Calculations on a neutral N interstitial (N_i) in Mo2WTi3B4 (space group #38) (30-atom cell, from the pure elements) with SevenNet-0 (machine-learned potential) yield a ΔEf of -0.6 eV. With HSE06, we obtain for a neutral Br vacancy in FeOBr (space group P2/c) (24-atom cell, from the pure elements) (remark: doubtful: it includes the strain energy of another functional's geometry) a ΔEf of 1.7 eV. With SevenNet-l3i5 (machine-learned potential), we obtain for a neutral In-on-Sb antisite (site 1 of 6) in In3Ga4AsSb6 (space group Cm) (42-atom cell, from the pure elements) a ΔEf of 0.8 eV. With LDA, we obtain for a neutral vacant Cl site (Va_Cl) in RbCl2F (space group #123) (32-atom cell, from the pure elements) (remark: doubtful: it includes the strain energy of another functional's geometry) a ΔEf of 1.7 eV. With SevenNet-0+D3(BJ) (machine-learned potential), we obtain for a neutral O interstitial (O_i) in GaSrNaF6 (space group #149) (27-atom cell, from the pure elements) a ΔEf of 2.3 eV. With MACE-MPA-0+D3(BJ) (machine-learned potential), we obtain for a neutral vacant Se site (Va_Se) (next to 1 Ac, 2 Bi and 3 Na) in BiAcNa2Se4 (space group #10) (32-atom cell, from the pure elements) a ΔEf of 2.9 eV. With PET-MAD-S 1.6 (machine-learned potential), we obtain for a neutral In vacancy (site 4 of 5) in In5PAsSb3 (space group Imm2) (30-atom cell, from the pure elements) a ΔEf of 3.1 eV. With PBEsol, we obtain for a neutral vacant Ag site (Va_Ag) in AgAu3 (space group #65) (32-atom cell, Au-rich) a ΔEf of 0.7 eV. Calculations on a neutral La vacancy (site 2 of 3) in La3Y2LuO9 (space group P3m1) (30-atom cell, from the pure elements) with PET-OMat-S (machine-learned potential) yield a ΔEf of 10.8 eV. With BEEF-vdW, we obtain for a neutral N-on-C antisite defect (N_C) (site 1 of 2) in Ti2CN (space group #2) (24-atom cell, from the pure elements) (remark: doubtful: it includes the strain energy of another functional's geometry) a ΔEf of -1.5 eV. With r²SCAN+SOC, we obtain for a neutral vacant Sr site (Va_Sr) in SnGaAg2Sr (space group #44) (25-atom cell, from the pure elements) (remark: doubtful: it includes the strain energy of another functional's geometry) a ΔEf of 3.0 eV. Calculations on a neutral vacant Ni site (Va_Ni) (next to 4 Ge and 8 Ni) in Ni6TiGe (space group #123) (32-atom cell, from the pure elements) with PBEsol yield a ΔEf of 1.3 eV. With rev-vdW-DF2, we obtain for a neutral Ge vacancy (site 1 of 14) in SnGe14Si (space group R3m) (48-atom cell, from the pure elements) (remark: doubtful: it includes the strain energy of another functional's geometry) a ΔEf of 1.8 eV. Calculations on a neutral La-on-Zn antisite defect (La_Zn) (site 1 of 2) in Bi8Zn3La4 (space group #42) (30-atom cell, from the pure elements) with PBEsol (remark: doubtful) yield a ΔEf of 0.7 eV. With PET-OMat-S+D3(BJ) (machine-learned potential), we obtain for a neutral vacant S site (Va_S) (site 1 of 3) in ordered MoS1.5Te0.5 (space group #10) (24-atom cell, from the pure elements) a ΔEf of 3.7 eV. With r2SCAN, we obtain for a neutral native N interstitial (N_i) in KH2N (space group #18) (32-atom cell, from the pure elements) a ΔEf of 1.5 eV.